First-principles data

H interstitial near Si3N4 on both polar faces of Al0.25Ga0.75N (interface 2: Si3N4 on the (000-1) N-terminated face of Al0.25Ga0.75N, site 2.0 Å into the Al0.25Ga0.75N, bonded to 1 N at q = +1, to 3 Al at q = -1) was studied in HISS (remark: one site in one model; one charge is only metastable; the same calculation in HSE06 missed its lab check), where its Fermi level position above the Al0.25Ga0.75N VBM where the stable charge state changes between +1 and 0 equals 5.09 eV.

H interstitial near SiO2 on both polar faces of Al0.25Ga0.75N (2.4 Å into the amorphous SiO2 from interface 1, the metal face, (0001), of Al0.25Ga0.75N against SiO2, bonded to 1 O at charge +1, bonded to 1 Al + 1 Si at charge -1) was studied in TASK (remark: one site in one model; a metastable level in HSE06; the H stays a proton, with its electrons on the stack's own atoms; the same calculation in HSE06 missed its lab check), where its Fermi level position above the Al0.25Ga0.75N VBM where the stable charge state changes between +1 and 0 equals 3.51 eV.